DFT results

Q: What does HSE06 give for K replacing Ba in barylite-1O (BaBe₂Si₂O₇) (remark: further charges may be stable)?
A: The acceptor level (0/-1) above E_v is 0.72 eV and the acceptor level (0/-1) below E_c is 6.92 eV.

Task: estimate the r²SCAN with HSE06 band edges result for P replacing Si in CaMg₃SiN₄ (space group I4₁/a, tetragonal).
Answer: zero-phonon line (ZPL) for hole capture at q = 0 3.50 eV, lattice reorganization energy λ (h⁺ capture, initial q = 0) 1.05 eV, mean phonon energy E_ph for capture of a hole by the 0 charge state 60 meV, lower bound on the Huang–Rhys factor S for hole capture in charge state 0 17.5, classical hole capture barrier (q = 0) 1.43 eV and vertical emission energy for radiative hole capture by the 0 state 2.45 eV

Task: estimate the HSE06 result for a B–vacancy defect pair (B_{Ga}–V_{N}) in wurtzite GaN (space group P6₃mc, hexagonal) (remark: shallow levels aren't counted).
Answer: highest stable charge state q_max 3 e and lowest stable charge state 1 e

Task: estimate the r²SCAN+rVV10 with HSE06 band edges result for La replacing Sr in strontium calcium phosphide (SrCa₂P₂) (space group P3̄m1, trigonal).
Answer: unpaired-spin count for q = +1 0.00 and unpaired-spin count for q = 0 1

Q: What does r2SCAN give for the (100) surface of HfSb (space group P213) (ending in HfSb over HfSb)?
A: The perpendicular relaxation of the outermost antimony atoms away from the slab's central plane is 0.33 Å and the perpendicular relaxation of the outermost hafnium atoms away from the slab's central plane is -0.24 Å.

Q: What does r2SCAN give for a (001)-oriented surface of Zr-Rh compound ZrRh (space group Pnma, orthorhombic) (Zr termination above Rh)?
A: The work function φ is 3.87 eV.

Task: estimate the r²SCAN+rVV10 result for the (010) surface of C6H8Cl2O4Pb2 (space group P21/c) (ending in Cl over Pb).
Answer: position of filled surface states above the valence band edge 0.10 eV, empty surface state depth below E_C 0.16 eV and mean in-plane tensile surface stress 0.8 N/m

Q: What does r2SCAN give for a (101)-oriented surface of lithium calcium indium germanide (LiCa₂InGe₂) (space group Pnma, orthorhombic) (Li termination above LiGe)?
A: The perpendicular relaxation of the outermost lithium atoms away from the slab's central plane is -0.21 Å.

Task: estimate the r²SCAN with HSE06 band edges result for Al replacing Be in cadmium beryllium selenide (CdBeSe₂) (space group Pna2₁, orthorhombic).
Answer: donor level (+1/0) above E_v 2.78 eV and donor level (+1/0) below E_c 0.03 eV

Q: What does HSE06 give for Fe at an interstitial site in α-AlF₃ (space group R3̄c, rhombohedral)?
A: The emission FWHM at 300 K for hole capture in charge state +1 is 0.80 eV.

Task: estimate the HSE06 result for a B–Be defect pair (B_{Ga}–Be_{Ga}) in zincblende GaAs.
Answer: complex binding energy for (B_{Ga}-Be_{Ga})⁻¹ from B_{Ga}⁰ + Be_{Ga}⁻¹ (positive if bound) -0.05 eV

Q: What does r2SCAN give for the (10-1) surface of LaAu2(SO4)4 (space group C2/m) (ending in 2 O over 2 O, 2 O and 2 S)?
A: The position of filled surface states above the valence band edge is 0.20 eV, the empty surface state depth below E_C is 0.12 eV and the mean in-plane tensile surface stress is 0.8 N/m.